First-principles data

one additional C atom incorporated in an amorphous Ir45Ta55 matrix (in one cell, at the highest saddle of the easiest endless path, with nearby atoms Ta 2.05, Ir 2.06, Ta 2.08, Ta 2.16 Å away) was studied in r²SCAN (remark: a learned potential made the glass), where its imaginary frequency of C with host atoms frozen, lowest of three modes equals 158 cm-1, its C vibrational frequency (host atoms fixed, middle of three modes) equals 587 cm-1 and its vibration frequency of the stiffest of the three carbon modes in a static host equals 717 cm-1.